r2SCAN predicts that N3 W2 Zr1 (Cm, no. 8) has an e-ph coupling constant of 0.625 and a conduction-electron mean free path at 300 K of 4.056 nm.

r2SCAN gives Ta1 W1 (Cmm2, no. 35) an e-ph coupling constant of 0.419 and a conduction-electron mean free path at 300 K of 9.242 nm.